{"formula": "α-quartz SiO2(10-10) with 7.6 vicinal silanols per nm², after replacing 0.8 OH per nm² by Cl", "case": "lateral cell area of 1.31 nm²", "xc": "r2SCAN+rVV10", "mean Bader charge (added Cl bonded to 1 Si) [e]": -0.77, "mean Cl-Si bond length (added Cl bonded to 1 Si) [Å]": 2.055}